DFT results

regular O atom (as a self-trapping site) near the interface of amorphous HfO2 on amorphous InGaZn4O7, z = 3.7 Å into a-HfO2 (z = 0 at interface 1), bonding neighbors: 2 Hf
functional: HISS
remark: one site in one model; the same calculation in HSE06 missed its lab check
transition level above valence band of amorphous InGaZn4O7 (+2/0): 1.63 eV